Simulation summary

rev-vdW-DF2 run on Al2Ga2TeSeS2 (#6) finished: mixing energy relative to GaAlTeS and GaAlSeS in the P3m1 structure = 1.860 meV/atom